Calculated properties

We ran LDA+SOC on Cd3ZnS2Te2 in P3m1 (at 6 GPa) and found that its calculated energy band gap is 0.00 eV. When LiSb₃O₄I₂ in Amm2 is calculated with SevenNet-l3i5+D3(BJ) (machine-learned potential), the ΔHf is -1.34 eV/atom.